According to HISS, Au on Hf's site in monoclinic HfO2 (P21/c) (net spin 1 μB at charge -2 and 0 μB at charge -3) (remark: it has rearranged away from the named sites; the host also self-traps holes; such values missed their lab check) has a vertical emission energy for radiative capture of a hole by the defect in charge state -3 of 1.95 eV and a vertical valence-band-to-defect transition energy, initial charge -2 of 6.04 eV.